First-principles data

gas-phase reaction AuMe3(C2Me2) → AuMe3 + butyne, C2Me2: 2-butyne, butyne: 2-butyne | PBE0-D3(BJ) (remark: this method missed its lab check) | bond dissociation enthalpy at 298 K: 86.4 kJ/mol | reaction entropy at 298 K and 1 bar: 170 J/(mol K)
gas-phase reaction Rh(iPr-amd)(chd) → Rh(chd) + iPr-amd, chd: 1,3-cyclohexadiene, iPr-amd: N,N'-diisopropylacetamidinato | PBE0-D3(BJ) (remark: not checked against measurements; a structure keeps a stray imaginary mode) | bond dissociation enthalpy at 298 K: 404.9 kJ/mol | reaction entropy at 298 K and 1 bar: 216 J/(mol K)
gas-phase reaction CH3F → CH2F + H | r2SCAN-D4//PBE0-D3(BJ) | bond dissociation enthalpy at 298 K: 400.1 kJ/mol
gas-phase reaction La(iBu)3 → La(iBu)2 + iBu | PBE0-D3(BJ) (remark: not checked against measurements) | bond dissociation enthalpy at 298 K: 269.9 kJ/mol | reaction entropy at 298 K and 1 bar: 212 J/(mol K)
gas-phase reaction Ca(thd)2 → Ca(thd) + thd, thd: 2,2,6,6-tetramethyl-3,5-heptanedionato | ωB97M-V//PBE0-D3(BJ) (remark: not checked against measurements) | bond dissociation enthalpy at 298 K: 528.4 kJ/mol | Gibbs energy of reaction at 298 K and 1 bar: 461 kJ/mol | Gibbs energy of reaction at 500 K and 1 bar: 413 kJ/mol | Gibbs energy of reaction at 700 K and 1 bar: 364 kJ/mol
gas-phase reaction B(OH) → B + OH | PBE0-D3(BJ) (remark: not checked against measurements) | bond dissociation enthalpy at 298 K: 649.1 kJ/mol | reaction entropy at 298 K and 1 bar: 118 J/(mol K)
the gas-phase reaction MnCp(C2Me2)(CO)2 → MnCp(C2Me2)(CO) + CO, C2Me2: 2-butyne | ωB97M(2)//PBE0-D3(BJ) (remark: this method missed its lab check; far from the other functionals; a ground state's spin is unsure) | bond dissociation enthalpy at 298 K: 237.4 kJ/mol
gas-phase reaction Nb(NH2)5 → Nb(NH2)4 + NH2 | CCSD(T)//PBE0-D3(BJ) (remark: not checked against measurements) | bond dissociation enthalpy at 298 K: 278.2 kJ/mol
gas-phase reaction In(triaz) → In + triaz, triaz: 1,3-diisopropyltriazenido | PBE0-D3(BJ) (remark: not checked against measurements; spin-orbit coupling is treated only roughly) | bond dissociation enthalpy at 298 K: 285.6 kJ/mol | reaction entropy at 298 K and 1 bar: 130 J/(mol K)
gas-phase reaction Y(OSiMe3)3 → Y(OSiMe3)2 + OSiMe3 | CCSD(T)//PBE0-D3(BJ) (remark: not checked against measurements) | bond dissociation enthalpy at 298 K: 545.5 kJ/mol
gas-phase reaction Ni(CO)3(thf) → Ni(CO)2(thf) + CO, thf: tetrahydrofuran | ωB97M(2)//PBE0-D3(BJ) (remark: this method missed its lab check) | bond dissociation enthalpy at 298 K: 128.4 kJ/mol
gas-phase reaction HfCpF3 → HfCpF2 + F | CCSD(T)//PBE0-D3(BJ) (remark: not checked against measurements) | bond dissociation enthalpy at 298 K: 656.6 kJ/mol
gas-phase reaction AuMe3(py) → AuMe3 + pyridine, py: pyridine | r2SCAN-D4//PBE0-D3(BJ) (remark: this method missed its lab check) | bond dissociation enthalpy at 298 K: 124.5 kJ/mol
gas-phase reaction SiCl(NH2)3 → Si(NH2)3 + Cl | CCSD(T)//PBE0-D3(BJ) | bond dissociation enthalpy at 298 K: 495.2 kJ/mol
gas-phase reaction TePh2 → TePh + Ph | r2SCAN-D4//PBE0-D3(BJ) (remark: not checked against measurements) | bond dissociation enthalpy at 298 K: 243.0 kJ/mol
gas-phase reaction TaCl2(NMe2)3 → TaCl(NMe2)3 + Cl | ωB97M(2)//PBE0-D3(BJ) | bond dissociation enthalpy at 298 K: 412.8 kJ/mol
the gas-phase reaction Ti(NMe2)(OH)3 → Ti(OH)3 + NMe2 | PBE0-D3(BJ) (remark: not checked against measurements) | bond dissociation enthalpy at 298 K: 282.9 kJ/mol | reaction entropy at 298 K and 1 bar: 178 J/(mol K)
gas-phase reaction LaCp3(OH2) → LaCp3 + H2O | CCSD(T)//PBE0-D3(BJ) (remark: not checked against measurements) | bond dissociation enthalpy at 298 K: 54.9 kJ/mol
gas-phase reaction TiCp2(NH2)2 → TiCp2(NH2) + NH2 | r2SCAN-D4//PBE0-D3(BJ) (remark: not checked against measurements) | bond dissociation enthalpy at 298 K: 226.9 kJ/mol
gas-phase reaction ScCp2(nPr) → ScCp2 + nPr | CCSD(T)//PBE0-D3(BJ) (remark: not checked against measurements) | bond dissociation enthalpy at 298 K: 267.0 kJ/mol
the gas-phase reaction TiCl3(NHiPr) → TiCl3 + NHiPr | ωB97M(2)//PBE0-D3(BJ) (remark: not checked against measurements) | bond dissociation enthalpy at 298 K: 336.5 kJ/mol
gas-phase reaction SiHF3 → SiHF2 + F | PBE0-D3(BJ) | bond dissociation enthalpy at 298 K: 652.8 kJ/mol | reaction entropy at 298 K and 1 bar: 153 J/(mol K)
gas-phase reaction HfCpCl3 → HfCl3 + Cp | PBE0-D3(BJ) (remark: not checked against measurements) | bond dissociation enthalpy at 298 K: 425.3 kJ/mol | reaction entropy at 298 K and 1 bar: 214 J/(mol K)
gas-phase reaction S(OH)2 → S(OH) + OH | PBE0-D3(BJ) (remark: not checked against measurements) | bond dissociation enthalpy at 298 K: 303.2 kJ/mol | reaction entropy at 298 K and 1 bar: 155 J/(mol K)
gas-phase reaction TiF4 → TiF3 + F | ωB97M(2)//PBE0-D3(BJ) | bond dissociation enthalpy at 298 K: 553.0 kJ/mol
gas-phase reaction V(SiMe3)4 → V(SiMe3)3 + SiMe3 | r2SCAN-D4//PBE0-D3(BJ) (remark: not checked against measurements) | bond dissociation enthalpy at 298 K: 164.8 kJ/mol
gas-phase reaction SnH(NMe2)3 → SnH(NMe2)2 + NMe2 | ωB97M(2)//PBE0-D3(BJ) (remark: not checked against measurements) | bond dissociation enthalpy at 298 K: 255.9 kJ/mol
the gas-phase reaction IF5 → IF4 + F | r2SCAN-D4//PBE0-D3(BJ) (remark: not checked against measurements) | bond dissociation enthalpy at 298 K: 378.2 kJ/mol
the gas-phase reaction Ir(hfac)(CO)2 → Ir(CO)2 + hfac, hfac: hexafluoroacetylacetonato | PBE0-D3(BJ) (remark: not checked against measurements; spin-orbit coupling is treated only roughly) | bond dissociation enthalpy at 298 K: 449.9 kJ/mol | reaction entropy at 298 K and 1 bar: 215 J/(mol K)
gas-phase reaction TiCl3(OtBu) → TiCl2(OtBu) + Cl | r2SCAN-D4//PBE0-D3(BJ) | bond dissociation enthalpy at 298 K: 420.5 kJ/mol
gas-phase reaction HfF4(py) → HfF4 + pyridine, py: pyridine | ωB97M-V//PBE0-D3(BJ) (remark: not checked against measurements) | bond dissociation enthalpy at 298 K: 108.9 kJ/mol | Gibbs energy of reaction at 298 K and 1 bar: 65 kJ/mol | Gibbs energy of reaction at 500 K and 1 bar: 34 kJ/mol | Gibbs energy of reaction at 700 K and 1 bar: 2 kJ/mol
gas-phase reaction SnMe3(OPh) → SnMe3 + OPh | ωB97M-V//PBE0-D3(BJ) (remark: not checked against measurements) | bond dissociation enthalpy at 298 K: 288.6 kJ/mol | Gibbs energy of reaction at 298 K and 1 bar: 239 kJ/mol | Gibbs energy of reaction at 500 K and 1 bar: 202 kJ/mol | Gibbs energy of reaction at 700 K and 1 bar: 165 kJ/mol